Simulation summary

With r²SCAN+U, we obtain for IrMo3O12 (space group P1) a magnetic moment per atom of 0.0 μ_B/atom.